{"compound": "Sr₂Bi₂O₂Te₃", "space_group": "C2/m", "method": "GGA-PBEsol", "mean electron mass [m_e]": 0.34}
{"compound": "YTlGeCl₆", "space_group": "P312", "method": "r²SCAN+SOC", "remark": "doubtful", "mean electron mass [m_e]": 1.35}
{"compound": "Ba3La4Se9", "space_group": "R3", "method": "r²SCAN", "mean electron mass [m_e]": 1.21}
{"compound": "K3Ag3Bi2", "space_group": "R-3m", "method": "LDA", "mean electron mass [m_e]": 0.16}
{"compound": "PbWO₄", "space_group": "Cmcm", "method": "HSE", "remark": "doubtful", "mean electron mass [m_e]": 0.63}
{"compound": "Li2CdSnBr6", "space_group": "R3", "method": "AM05", "remark": "doubtful", "mean electron mass [m_e]": 1.04}
{"compound": "YScGaN3", "space_group": "P3m1", "method": "GGA-PBEsol", "mean electron mass [m_e]": 0.35}
{"compound": "K₂TeBr₄I₂", "space_group": "I4/m", "method": "GGA-PBEsol", "mean electron mass [m_e]": 0.54}
{"compound": "BaSrCa₂O₄", "space_group": "Cmmm", "method": "PBEsol+D3(BJ)", "remark": "doubtful", "mean electron mass [m_e]": 0.54}
{"compound": "CdBe₂S₂Se", "space_group": "Imm2", "method": "vdW-DF3-opt2", "mean electron mass [m_e]": 0.46}
{"compound": "Sr₂HfZrO₆", "space_group": "Cm", "method": "GGA-PBEsol", "mean electron mass [m_e]": 0.47}
{"compound": "Ca₃SSe₂", "space_group": "P3̄m1", "method": "GGA-PBEsol", "mean electron mass [m_e]": 0.38}
{"compound": "Zr4Se3S5", "space_group": "Cm", "method": "HSE06+D3(BJ)", "mean electron mass [m_e]": 0.46}
{"compound": "AgGeNS", "space_group": "C2/c", "method": "GGA-PBEsol", "mean electron mass [m_e]": 0.32}
{"compound": "InGaS₂", "space_group": "R3m", "method": "LDA", "mean electron mass [m_e]": 0.14}
{"compound": "CaPtBr₆", "space_group": "R3̄", "method": "HSE", "mean electron mass [m_e]": 2.14}
{"compound": "RbAlO₂", "space_group": "I4̄2d", "method": "mBEEF", "mean electron mass [m_e]": 0.42}
{"compound": "KBeSb", "space_group": "P6̄m2", "method": "LDA (VWN)", "mean electron mass [m_e]": 0.43}
{"compound": "Sn₄S₆TeSe", "space_group": "P3m1", "method": "rVV10", "mean electron mass [m_e]": 0.39}
{"compound": "Cs₃RbAg₂Bi₂", "space_group": "Pm", "method": "GGA-PBEsol", "mean electron mass [m_e]": 0.19}
{"compound": "Mg₂Zn₂STe₃", "space_group": "Cm", "method": "r²SCAN+D3(BJ)-ATM", "mean electron mass [m_e]": 0.21}
{"compound": "CaInAlCl6", "space_group": "P312", "method": "r²SCAN", "mean electron mass [m_e]": 0.86}
{"compound": "MgNb₂O₆", "space_group": "C2/m", "method": "HSE12s+SOC", "remark": "doubtful", "mean electron mass [m_e]": 1.53}
{"compound": "LaSi₂TaO₈", "space_group": "I4̄", "method": "r²SCAN-L", "remark": "doubtful", "mean electron mass [m_e]": 3.89}
{"compound": "Na₂LiSe₃", "space_group": "Cm", "method": "PBEsol+D3(BJ)", "mean electron mass [m_e]": 0.47}
{"compound": "Cs₂Li₂SSe", "space_group": "P4mm", "method": "GGA-PBEsol", "remark": "doubtful", "mean electron mass [m_e]": 0.61}
{"compound": "ZnZrO₃", "space_group": "R3̄", "method": "r²SCAN+rVV10", "mean electron mass [m_e]": 2.03}
{"compound": "GaAlSe₃", "space_group": "Cc", "method": "WC", "mean electron mass [m_e]": 0.18}
{"compound": "BeZn₃SeTe₃", "space_group": "Amm2", "method": "AM05+U", "mean electron mass [m_e]": 0.15}
{"compound": "BiSeO", "space_group": "I4/mmm", "method": "SG4", "mean electron mass [m_e]": 0.25}
{"compound": "Cd₅ZnSe₂Te₄", "space_group": "P3m1", "method": "vdW-DF-C09", "mean electron mass [m_e]": 0.05}
{"compound": "MgAg₂SiTe₄", "space_group": "I4̄2m", "method": "SCAN", "mean electron mass [m_e]": 0.13}